Simulation summary

| Formula | Space group | System | Theory | Remark | ΔE<sub>sub</sub> [eV] |
|---|---|---|---|---|---|
| orthorhombic CdGaNO | Pca2<sub>1</sub> | point defect Hg<sub>Ga</sub>, 1 in every 8 substituted | LDA | doubtful: it includes the strain energy of another functional's geometry | 5.12 |
| tetragonal Ti<sub>2</sub>Rh | I4/mmm | point defect Na<sub>Ti</sub>, 1 in every 18 substituted | PET-MAD-S 1.6 (machine-learned potential) | - | 2.75 |
| orthorhombic TiWPt<sub>2</sub>Al<sub>4</sub> | Pmm2 | point defect Pb<sub>Al</sub> (site 2 of 4), 1 in every 16 substituted | r²SCAN+SOC | doubtful: it includes the strain energy of another functional's geometry | 2.72 |
| SnGe5SeTe5 | P1 | Ga substituting for Sn, 1 in 4 | PET-MAD-S 1.6 (machine-learned potential) | - | 0.06 |